Formula	Space group	Functional	Formation enthalpy [eV per atom]
Zn3SSe2	P3m1, no. 156	PET-MAD-S 1.6+D3(BJ) (machine-learned potential)	-0.91